Simulation summary

RPBE gives Ti2HfCN2 (P3m1, no. 156) (+2.4% biaxial strain in the (0001) plane) a DOS near EF (about ±0.2 eV) of 0.365 states/eV per atom, a strain energy of 18.61 meV/atom and an average in-plane normal stress (+ tensile, − compressive) of 11.28 GPa. WC predicts that TaMoSe2Te2 (P3m1, no. 156) (+2.4% biaxial strain in the (0001) plane, other dimensions held) has a DOS near EF (about ±0.2 eV) of 0.511 states/eV per atom. DFT (PBE) gives AlMo (Cmmm, no. 65) a DOS near EF (about ±0.2 eV) of 0.451 states/eV per atom. DFT (PBEsol) gives ordered Zr0.5Hf0.5N (P4/mmm, no. 123) a DOS near EF (about ±0.2 eV) of 0.300 states/eV per atom, a ⟨vF⟩ of 10.43 10⁵ m/s, a polycrystalline shear modulus in the Voigt-Reuss-Hill approximation of 167.2 GPa, an aggregate Young's modulus Y (VRH) of 417.8 GPa, a C11 of 496.7 GPa and a C12 of 234.8 GPa. DFT (PBEsol) predicts that AuAgIn3 (C2, no. 5) has a DOS near EF (about ±0.2 eV) of 0.399 states/eV per atom. RPBE predicts that SrZn2Sb2 (P-3m1) (-3% uniaxial strain along [11-20]) has a DOS near EF (about ±0.2 eV) of 0.026 states/eV per atom, a strain energy of 5.448 meV/atom and a σ (uniaxial, tension positive) of -1.941 GPa. DFT (PBE) predicts that RuCuAl2 (P4/mmm, no. 123) has a DOS near EF (about ±0.2 eV) of 0.308 states/eV per atom, a ⟨vF⟩ of 6.459 10⁵ m/s, a polycrystalline shear modulus in the Voigt-Reuss-Hill approximation of 83.04 GPa, an aggregate Young's modulus Y (VRH) of 211.8 GPa, a C11 of 247.0 GPa and a C12 of 114.4 GPa. DFT (PBEsol) gives Cu (Fm-3m) a DOS near EF (about ±0.2 eV) of 0.296 states/eV per atom, a ⟨vF⟩ of 10.98 10⁵ m/s and a melting temperature of 1404 K. In experiments on Cu (Fm-3m), the melting point is 1083 °C (fcc, in vacuum). DFT (PBE) gives Ti2Si (R-3m, no. 166) a DOS near EF (about ±0.2 eV) of 0.534 states/eV per atom, a polycrystalline shear modulus in the Voigt-Reuss-Hill approximation of 33.34 GPa, an aggregate Young's modulus Y (VRH) of 90.11 GPa, a C11 of 113.7 GPa, a C12 of 90.34 GPa and a C13 of 88.40 GPa. DFT (PBE) gives ZrHfCN (Cm, no. 8) (+2% biaxial strain in the (010) plane) a DOS near EF (about ±0.2 eV) of 0.256 states/eV per atom, a strain energy of 15.74 meV/atom and an average in-plane normal stress (+ tensile, − compressive) of 10.02 GPa. LDA (VWN) gives Li2AgP (P63/mmc, no. 194) (at 3 GPa) a DOS near EF (about ±0.2 eV) of 0.075 states/eV per atom. r²SCAN+D3(BJ) gives Sb2GaP2As (P3m1, no. 156) a DOS near EF (about ±0.2 eV) of 0.185 states/eV per atom. PBE+D3(BJ) gives AgInO2 (P4/mmm) (remark: doubtful) a DOS near EF (about ±0.2 eV) of 0.281 states/eV per atom. DFT-LDA predicts that HfTaVTe6 (P3m1, no. 156) has a DOS near EF (about ±0.2 eV) of 0.638 states/eV per atom, a spin polarization P close to the Fermi level of 6.59 % and a largest local magnetic moment (spin contribution) of 0.780 Bohr magnetons. DFT (PBE) predicts that Hg2PCl (P3m1, no. 156) has a DOS near EF (about ±0.2 eV) of 0.161 states/eV per atom. DFT (PBE) gives W2CO (P-6m2, no. 187) a DOS near EF (about ±0.2 eV) of 0.507 states/eV per atom and a ⟨vF⟩ of 5.316 10⁵ m/s. DFT-LDA gives RuNi3Ge2Si2 (Pm, no. 6) a DOS near EF (about ±0.2 eV) of 0.255 states/eV per atom. PW91 gives CoPtNi2Si4 (Pm, no. 6) a DOS near EF (about ±0.2 eV) of 0.281 states/eV per atom. RPBE gives PtPd4RuSi3 (Pm, no. 6) a DOS near EF (about ±0.2 eV) of 0.408 states/eV per atom. DFT (PBE) predicts that HfTaC2 (P4/mmm, no. 123) has a DOS near EF (about ±0.2 eV) of 0.271 states/eV per atom and a ⟨vF⟩ of 7.937 10⁵ m/s. DFT (PBE) gives SiC (P-6m2, no. 187) a DOS near EF (about ±0.2 eV) of 0.285 states/eV per atom, a ⟨vF⟩ of 10.78 10⁵ m/s and a ΔE relative to P3m1 of 1304 meV/atom. DFT (PBEsol) gives Cu2CdHfO4 (I4mm, no. 107) a DOS near EF (about ±0.2 eV) of 0.266 states/eV per atom. rVV10 predicts that CoSBr (Pmmn, no. 59) has a DOS near EF (about ±0.2 eV) of 0.281 states/eV per atom, a spin polarization P close to the Fermi level of 17.46 % and a largest local magnetic moment (spin contribution) of 0.091 Bohr magnetons. WC gives Co3NiSi4 (R3, no. 146) a DOS near EF (about ±0.2 eV) of 0.391 states/eV per atom.